Simulation summary

Crystal; System; Theory; Result
entrance-channel complex of gas-phase protonolysis, SnCl₂ + CH₃CH(CH₃)OH → Sn(CH₃CH(CH₃)O)Cl + HCl; singlet; ωB97X-D3(BJ); "ΔS(298 K, 1 bar) relative to separated reactants -165.3 J/(mol K); q_Hirshfeld (first reactant fragment) -0.21 e"
reactant complex of the gas-phase oxidative addition Cu(acac) + Si2H6 → Cu(SiH3)2(acac); "singlet; acac: acetylacetonate"; ωB97X-D3(BJ); "ΔS(298 K, 1 bar) relative to separated reactants -144.9 J/(mol K); Cu···H separation in the additional bonding contact between the reactants 1.61 Å; MBO(Cu–H) for the additional bond between reactants 1 and 2 0.39; q_Hirshfeld (first reactant fragment) 0.02 e"
intermediate of the gas-phase reaction Ru(C2H5)Cp(CO)2 + SiH3OH → Ru(OSiH3)Cp(CO)2 + C2H6; "singlet, in which the incoming O or N is bound to a CO's carbon; second reactant: a molecular model of a lone silanol, in its smallest model; surface modeled: silica"; ωB97X-D3(BJ); "ΔS(298 K, 1 bar) relative to separated reactants -169.1 J/(mol K); Ru···H separation in the additional bonding contact between the reactants 1.84 Å; MBO(Ru–H) for the additional bond between reactants 1 and 2 0.20; C···O separation in the additional bonding contact between the reactants 1.39 Å; MBO(C–O) for the additional bond between reactants 1 and 2 0.84; O···Si separation in the additional bonding contact between the reactants 2.64 Å"
the reactant complex of the gas-phase protolysis W(NH2)Cl5 + NH3 → W(NH2)2Cl4 + HCl; singlet; ωB97X-D3(BJ); "ΔS(298 K, 1 bar) relative to separated reactants -157.2 J/(mol K); q_Hirshfeld (first reactant fragment) -0.25 e"